Within r2SCAN, a neutral Vac(V) center in VIr2Al8 [Immm, orthorhombic] (V-rich limit) is found to have a defect formation enthalpy ΔH_f of 1.51 eV.